Simulation summary

compound  symmetry  functional  result
TiNb2N3  P-3m1  r2SCAN meta-GGA  D_calc 7.386 g/cm3; average nearest-neighbor distance 2.165 Å; a 3.054 Å; c lattice constant 7.672 Å; avg. NN distance at the Ti site (6 neighbors) 2.123 Å
Sn2S3Se  P-3m1  r2SCAN+D3(BJ)  D_calc 4.862 g/cm3; average nearest-neighbor distance 2.639 Å; a 3.616 Å; c lattice constant 24.89 Å; avg. NN distance at the Sn site (6 neighbors) 2.648 Å
TiV3O8  Cmmm  DFT (PBE)  D_calc 4.489 g/cm3; average nearest-neighbor distance 1.921 Å; a 6.487 Å; unit-cell edge length b 6.520 Å; c lattice constant 5.750 Å; avg. NN distance at the Ti site (6 neighbors) 1.975 Å
PbMgSeTe  R3m  rVV10  D_calc 5.434 g/cm3; average nearest-neighbor distance 2.732 Å; a 4.428 Å; c lattice constant 23.65 Å; avg. NN distance at the Mg site (4 neighbors) 2.753 Å